First-principles data

* bare W(110) surface, surface W atom (bonded to 10 W, and to 2 C of the adsorbate; 0.1 Å above the adsorbate-free surface's top heavy atom; one of 2 alike) beside intact adsorbed PhSH, coverage 0.88 per nm²: r²SCAN on r²SCAN+rVV10 geometries (remark: at best metastable, as a reacted form is lower) net Bader charge of the tungsten atom in the ground state 0.27 e, net Bader charge of the core-ionized tungsten atom, core-hole charge included -0.32 e, range of initial-state W 4f7/2 core-level shifts among like atoms (max − min) 0.10 eV